At the optB88-vdW on rev-vdW-DF2 geometries level, an ordered monolayer of the sulfonic acid C8H18O3S (R-SO3H → RSO3* + H*, R = octyl, H* on a surface anion) on bare (10-10)-oriented AlN surface (2-molecule cell, 4.32 molecules/nm²) (remark: not checked against measurements) shows a reaction energy per molecule (from the uncoated surface and the gas, negative if favourable) of -5.35 eV.

At the r2SCAN+rVV10 on rev-vdW-DF2 geometries level, an ordered monolayer of the amine C10H6F17N (R-NH2 → RNH2*, R = 1H,1H,2H,2H-perfluorodecyl) on bare Ru(0001) substrate (1-molecule cell, 2.27 molecules/nm²) (remark: not checked against measurements) shows a reaction energy per molecule (from the uncoated surface and the gas, negative if favourable) of -2.23 eV and a work function of the uncoated surface of 5.16 eV.

At the rev-vdW-DF2 level, an ordered monolayer of the phosphonic acid C12H27O3P (R-PO(OH)2 → RPO3H* + H*, R = dodecyl, H* on a surface anion) on bare GaN(10-10) (2.43 molecules per nm², 2 per cell) (remark: not checked against measurements; protons moved, so the layer isn't quite the equation's product) shows a reaction energy per molecule (from the uncoated surface and the gas, negative if favourable) of -5.92 eV and a reaction energy per area (from the uncoated surface and the gas, negative if favourable) of -14.4 eV/nm².

At the optB88-vdW on rev-vdW-DF2 geometries level, an ordered monolayer of the carboxylic acid C11H5F17O2 (R-COOH → RCOO* + ½ H2, R = 1H,1H,2H,2H-perfluorodecyl) on bare Ag(111) substrate (1-molecule cell, 2.78 molecules/nm²) (remark: not checked against measurements) shows a reaction energy per molecule (from the uncoated surface and the gas, negative if favourable) of -1.45 eV.

At the r2SCAN+rVV10 on rev-vdW-DF2 geometries level, an ordered monolayer of the sulfonic acid C8H18O3S (R-SO3H → RSO3* + ½ H2, R = octyl) on bare (110)-oriented NiAl surface (2-molecule cell, 3.46 molecules/nm²) (remark: not checked against measurements) shows a reaction energy per molecule (from the uncoated surface and the gas, negative if favourable) of -2.44 eV and a work function of the uncoated surface of 4.88 eV.

At the BEEF-vdW on rev-vdW-DF2 geometries level, an ordered monolayer of the thiol C11H24OS (R-SH → RS* + ½ H2, R = 11-hydroxyundecyl) on bare Au(111) (4.58 molecules per nm², 1 per cell) (remark: not checked against measurements; without the metal adatoms that real thiolates bind; without the herringbone reconstruction) shows a reaction energy per molecule (from the uncoated surface and the gas, negative if favourable) of -0.77 eV.

According to optB88-vdW on rev-vdW-DF2 geometries, an ordered monolayer of the carboxylic acid C12H25NO2 (R-COOH → RCOO* + ½ H2, R = 11-aminoundecyl) on bare Rh(111) substrate (1-molecule cell, 4.02 molecules/nm²) (remark: not checked against measurements) has a reaction energy per molecule (from the uncoated surface and the gas, negative if favourable) of -2.31 eV.

At the BEEF-vdW on rev-vdW-DF2 geometries level, an ordered monolayer of the sulfonic acid C12H26O3S (R-SO3H → RSO3* + H*, R = dodecyl, H* on a surface anion) on bare β-Ga2O3(010) (2.91 molecules per nm², 2 per cell) (remark: not checked against measurements; the uncoated surface has a lower, rebuilt form) shows a reaction energy per molecule (from the uncoated surface and the gas, negative if favourable) of -3.33 eV.

According to optB88-vdW on rev-vdW-DF2 geometries, an ordered monolayer of the phosphonic acid C10H6F17O3P (R-PO(OH)2 → RPO3H* + ½ H2, R = 1H,1H,2H,2H-perfluorodecyl) on bare Pt(111) substrate (1-molecule cell, 3.75 molecules/nm²) (remark: not checked against measurements) has a reaction energy per molecule (from the uncoated surface and the gas, negative if favourable) of -2.04 eV.

According to optB88-vdW on rev-vdW-DF2 geometries, an ordered monolayer of the phosphonic acid C18H39O3P (R-PO(OH)2 → RPO3H* + ½ H2, R = octadecyl) on bare Pd(111) substrate (2-molecule cell, 4.36 molecules/nm²) (remark: not checked against measurements; r2SCAN+rVV10's magnetism here may be an artefact; without spin, though the layer may be magnetic) has a reaction energy per molecule (from the uncoated surface and the gas, negative if favourable) of -3.14 eV.

At the r2SCAN+rVV10 on rev-vdW-DF2 geometries level, an ordered monolayer of the carboxylic acid C8H8O2 (R-COOH → RCOO* + ½ H2, R = benzyl) on bare Ta(110) substrate (2-molecule cell, 3.72 molecules/nm²) (remark: not checked against measurements; a carboxylate has bent over, and binds through its carbon too) shows a reaction energy per molecule (from the uncoated surface and the gas, negative if favourable) of -4.30 eV.

According to r2SCAN+rVV10 on rev-vdW-DF2 geometries, an ordered monolayer of the carboxylic acid C7H6O2 (R-COOH → RCOO* + ½ H2, R = phenyl) on clean Ta-terminated θ-TaN(0001) (2-molecule cell, 4.48 molecules/nm²) (remark: not checked against measurements; the uncoated surface has a lower, rebuilt form; a carboxylate has bent over, and binds through its carbon too; a packing with broken molecules is lower, so the layer may not last) has a reaction energy per molecule (from the uncoated surface and the gas, negative if favourable) of -3.69 eV.